{"formula": "Li2CN2", "sg": "R-3m", "xc": "HSE06+BSE", "binding energy of the lowest direct exciton [eV]": 1.353, "refractive index at 589 nm with excitons": 1.881}
{"formula": "wolframite-type scandium orthotantalate", "xc": "HSE06+BSE", "binding energy of the lowest direct exciton [eV]": 0.698, "energy of the lowest bright exciton [eV]": 5.291, "refractive index at 589 nm with excitons": 2.282}
{"formula": "strontium dioxide (SrO₂)", "sg": "#15", "xc": "HSE06+BSE", "binding energy of the lowest direct exciton [eV]": 2.974, "energy of the lowest bright exciton [eV]": 4.428}
{"formula": "calcium titanium trioxide (CaTiO₃)", "sg": "#161", "observed": "CaTiO3 (perovskite, Pnma): refractive index 2.3", "xc": "G0W0+BSE", "binding energy of the lowest direct exciton [eV]": 0.692, "energy of the lowest bright exciton [eV]": 4.627, "refractive index at 589 nm with excitons": 2.249}
{"formula": "tetragonal strontium tungsten oxide", "case": "-1.5% [110] uniaxial strain", "observed": "unstrained SrWO4 (I41/a): refractive index 1.8719 (at 589 nm, along c)", "xc": "HSE06+BSE", "binding energy of the lowest direct exciton [eV]": 1.780, "energy of the lowest bright exciton [eV]": 4.612, "refractive index at 589 nm with excitons": 1.951}
{"formula": "RbNCO", "sg": "#160", "xc": "HSE06+BSE", "binding energy of the lowest direct exciton [eV]": 2.313, "energy of the lowest bright exciton [eV]": 3.563, "refractive index at 589 nm with excitons": 1.549}
{"formula": "tetragonal antiperovskite Li₂HOCl", "xc": "G0W0+BSE", "binding energy of the lowest direct exciton [eV]": 0.987, "energy of the lowest bright exciton [eV]": 8.082, "refractive index at 589 nm with excitons": 1.679}
{"formula": "indium orthoniobate (InNbO₄)", "sg": "#12", "xc": "HSE06+BSE", "binding energy of the lowest direct exciton [eV]": 1.037, "energy of the lowest bright exciton [eV]": 4.573, "refractive index at 589 nm with excitons": 2.157}
{"formula": "tetrachloroplumbane (PbCl₄)", "sg": "#121", "xc": "HSE06+BSE", "binding energy of the lowest direct exciton [eV]": 2.078, "energy of the lowest bright exciton [eV]": 1.709}
{"formula": "Na2TlPO4", "sg": "I-42m", "xc": "HSE06+BSE", "binding energy of the lowest direct exciton [eV]": 0.853, "energy of the lowest bright exciton [eV]": 3.892, "refractive index at 589 nm with excitons": 1.995}
{"formula": "r-BN", "sg": "R3m", "case": "-1.5% uniaxial strain along [11-20]", "observed": "unstrained BN (hexagonal, P63/mmc): exciton binding energy 150 meV, or 0.15 eV (approximate); unstrained BN (phase not stated): refractive index 2.14 (ceramic, at 1e+06 nm, at 300 GHz, partly sample-dependent)", "xc": "HSE06+BSE", "binding energy of the lowest direct exciton [eV]": 0.819, "energy of the lowest bright exciton [eV]": 5.231, "refractive index at 589 nm with excitons": 2.198}
{"formula": "MgRbH₂F", "sg": "#123", "xc": "HSE06+BSE", "binding energy of the lowest direct exciton [eV]": 0.630, "energy of the lowest bright exciton [eV]": 4.290, "refractive index at 589 nm with excitons": 1.895}